According to r2SCAN on r2SCAN+rVV10 geometries, an S atom (in F3S; bonded to 3 F, and to N of the surface) of reacted SF6 (split into F3S (on N), F (on N) and 2 × F (on Ga)) on pristine GaN (10-10) facet (areal coverage of 1.01 per square nanometer) (remark: other products may be lower; less sure, as electrons probably drifted into a level that the hole pulls down) has a Q_Bader of S (final state, incl. core-hole charge) of 1.73 e and a ΔN_Bader of the adsorbate (core-hole state minus ground state, overestimates charge transfer) of 0.76.
According to HSE06, an O atom (bonded to 4 Hf at 2.15 to 2.27 Å; 2.5 Å from the defect's centre; 1.3 Å into the amorphous HfO2 from the SiO2/HfO2 interface nearest the channel's upper face) at an O vacancy (charge 0; 1.0 Å into the amorphous SiO2 from the SiO2/HfO2 interface nearest the channel's upper face) in a stack of HfO2-on-SiO2 dielectric stack on the (110) surface of silicon (remark: one small model of the interface) has a q_IAO(O) in the ground state of -0.81 e.